Computed values

According to r2SCAN ΔSCF on r2SCAN+rVV10 geometries, a surface Mo atom (bonded to 10 Mo, and to Si of the adsorbate; level with the adsorbate-free surface's top heavy atom) beside reacted SiMe3Cl (split into C3H9Si (on Mo) and Cl (on Mo)) on bare Mo(110) (coverage 0.89 per nm²) (remark: its lab check passed, but had no case like this; other products may be lower) has a Mo 3d5/2 core-electron binding energy (CEBE) from EF on a scale anchored to one measured line of 227.62 eV, a Mo 3d5/2 binding energy shift relative to the substrate peak of -0.27 eV, a Mo 3d5/2 BE shift from the substrate line (initial-state part only) of -0.19 eV and a ΔBE_final(Mo 3d5/2) vs. substrate peak of -0.08 eV.